Computed values

PBEsol run on ordered Si0.5Ge0.25Sn0.25 in P-6m2, hexagonal finished: density of electronic states g(E) within roughly 0.2 eV on either side of the Fermi level = 0.134 states/eV per atom
PBE run on PtNi3Si4 in R3, rhombohedral, (0001) biaxial strain, ε = -4.5% finished: density of electronic states g(E) within roughly 0.2 eV on either side of the Fermi level = 0.440 states/eV per atom, strain energy per atom = 30.73 meV atom⁻¹, average in-plane normal stress (+ tensile, − compressive) = -7.930 GPa
PBE run on GeSi3C in R3m, +3.6% biaxial strain in the (0001) plane, other dimensions held finished: density of electronic states g(E) within roughly 0.2 eV on either side of the Fermi level = 0.065 states/eV per atom, strain energy per atom = 26.90 meV atom⁻¹, average in-plane normal stress (+ tensile, − compressive) = 6.791 GPa
PBE+D3(BJ) run on AuAsH4 in Cmmm, orthorhombic, at p = 4.5 GPa (remark: doubtful: the k-mesh, or the interpolation on it, may be too coarse) finished: density of electronic states g(E) within roughly 0.2 eV on either side of the Fermi level = 0.149 states/eV per atom
LDA run on GaBC in P-6m2, hexagonal finished: density of electronic states g(E) within roughly 0.2 eV on either side of the Fermi level = 0.269 states/eV per atom, mean Fermi speed = 7.398 10⁵ m/s
PBE run on CoNiSi2 in Pmc2_1, orthorhombic, (010) biaxial strain, ε = +3% finished: density of electronic states g(E) within roughly 0.2 eV on either side of the Fermi level = 0.365 states/eV per atom, average in-plane normal stress (+ tensile, − compressive) = 8.351 GPa
PW91 run on Nb3Ga2 in P4/mbm, tetragonal, at the lattice parameters of Zr3Ga2 finished: density of electronic states g(E) within roughly 0.2 eV on either side of the Fermi level = 0.491 states/eV per atom
r2SCAN+D3(BJ)-ATM run on 1T-PtSe2 in P-3m1, +2.4% uniaxial strain along [1-100], other dimensions held (remark: doubtful: it relaxed to a cell whose proportions differ from the given one's by over 8%) finished: density of electronic states g(E) within roughly 0.2 eV on either side of the Fermi level = 0.077 states/eV per atom, strain energy per atom = 6.529 meV atom⁻¹, uniaxial tensile stress (negative in compression) = 3.986 GPa
PBE run on TlGaAs2 in P4/mmm, on the lattice of TlInAs2 finished: density of electronic states g(E) within roughly 0.2 eV on either side of the Fermi level = 0.437 states/eV per atom, mean Fermi speed = 8.143 10⁵ m/s
PBEsol run on CoNi2Pd in I-4m2, on the lattice of CoNi2Cu finished: density of electronic states g(E) within roughly 0.2 eV on either side of the Fermi level = 1.084 states/eV per atom, mean Fermi speed = 3.002 10⁵ m/s, spin polarization near the Fermi level = -68.70 %, largest atomic spin magnetic moment = 1.707 μB, free-carrier plasma energy averaged over all directions = 6.327 eV, Drude ħω_p (ab-plane component) = 6.518 eV
LDA run on SnWS2Se2 in P2/m, monoclinic finished: density of electronic states g(E) within roughly 0.2 eV on either side of the Fermi level = 0.411 states/eV per atom
PW91 run on Nb3B4 in Immm, orthorhombic, (001) biaxial strain, ε = -3% finished: density of electronic states g(E) within roughly 0.2 eV on either side of the Fermi level = 0.291 states/eV per atom